Computed values

Compound & Symmetry & Case & Functional & Result \\
\hline
Mg$_{3}$Pd(11-20) surface & P6$_{3}$/mmc, no. 194 & d$_{slab}$ = 9.2 Å & EAM (force field) & surface energy σ 0.5 J/m2 \\
BeZnI$_{4}$ & C2, no. 5 & S-for-I substitution (S$_{I}$), 1-in-24 replacement & r2SCAN+D4 & total spin magnetic moment of the cell 1 Bohr magnetons; largest single-site spin moment (m$_{max}$) 0.438 Bohr magnetons \\